Compound & Space group & System & Functional & Remark & Result \\
\hline
ordered Si$_{0.5}$Ge$_{2.5}$N$_{4}$ & Pm, no. 6 & under biaxial strain of +1% in the (001) plane & DFT (PBE) & doubtful & hole mass (harmonic mean over directions) 1.671 m_e; energy relative to the unstrained cell 2.380 meV/atom \\
L12 yttrium trialuminide & - & - & PET-MAD-S 1.6 (machine-learned potential) & without LO-TO splitting & highest zone-center phonon 289 cm-1 \\
RuNiAl2 & P4/mmm & +2% biaxial strain in the (110) plane & rSCAN & - & density of states within about 0.2 eV of the Fermi level 0.338 states/eV per atom; mean Fermi velocity 5.430 10⁵ m/s \\
ordered Ga$_{0.75}$Al$_{0.25}$P$_{0.75}$As$_{0.25}$ & R3m, no. 160 & - & DFT (PBEsol) & - & hole mass (harmonic mean over directions) 0.228 m_e \\